At the r2SCAN level, HfZr2Ni9 (space group P4/mmm) shows an absorption cross section per particle volume (C_abs/V) for a small sphere immersed in water, 400 to 700 nm of 7.7 μm²/μm³ and an absorption cross section per particle volume (C_abs/V) for a small sphere immersed in water, 700 to 1350 nm of 1.5 μm²/μm³.
At the r2SCAN+U shifted to the HSE06 gap level, KMnGeF5 (space group C2/c) shows a photon energy at which the direct absorption coefficient reaches 1 μm⁻¹ of 4.86 eV, a calculated absorption onset energy minus bandgap of 0.01 eV, a photon energy at which the direct absorption coefficient reaches 10 μm⁻¹ of 5.10 eV, a direct optical absorption coefficient α at λ = 589 nm of 0.00 per μm and an ideal PCE at 0.5 μm absorber thickness (direct transitions only) of 0.0 %.
According to HSE06, AcNiOsO6 (space group P312) has a calculated direct gap E_g^dir of 1.41 eV.
According to r2SCAN, NaCaScF6 (space group P42nm) has a conduction-band density-of-states effective mass of 9.4 m_0, a conduction-band effective DOS at 300 K of 7.3e+20 cm⁻³, an E_CB2 − E_CB1 of 0.00 eV, an effective mass (holes) of 6.3 m_0, a hole DOS effective mass of 5.5 m_0 and an effective density of states in the valence band at 300 K of 3.2e+20 cm⁻³.